Calculated properties

Formula; Case; Functional; Remark; Decadic logarithm of the reactive sticking coefficient at 300 °C in the absence of blocking by the layer
reaction Ru(C2H5)Cp(CO)2* → Ru(cyclo[CCHCHCHCH])(C2H5)(CO)2* + H* on Ru(10-15) precovered with 4.1 C2H5 per nm²; in-plane cell area 1.69 nm²; harmonic transition-state theory on RPBE//rev-vdW-DF2; "the barrier may be far too high, as the path may not begin at the reactant's lowest pose; any barrier to entering the layer is left out; may be too fast, as any rise to the separated fragments isn't counted"; -28.9
surface reaction O2(ad) → 2 O(ad) on Rh(111) with coadsorbed CO (9.9 nm⁻²); in-plane cell area 1.01 nm²; harmonic transition-state theory on rev-vdW-DF2; "this method missed its lab check on clean surfaces' barriers; any barrier to entering the layer is left out"; 0.0
the reaction CH3CH2I* → CH3CHI* + H* on Mo(110) precovered with 10.7 F per nm²; 1.12 nm² cell; harmonic transition-state theory on optB88-vdW//rev-vdW-DF2; "the same calculation in rev-vdW-DF2 missed its lab check on clean surfaces' barriers; the layer has a lower arrangement that the search missed; the layer rearranges into a higher form than its reference, and a lower one may exist; any barrier to entering the layer is left out"; -5.6
surface reaction O2(ad) → 2 O(ad) on Ir(111) with coadsorbed CO (7.8 nm⁻²); in-plane cell area 1.03 nm²; harmonic transition-state theory on r2SCAN+rVV10//rev-vdW-DF2; "the same calculation in rev-vdW-DF2 missed its lab check on clean surfaces' barriers; any barrier to entering the layer is left out"; 0.0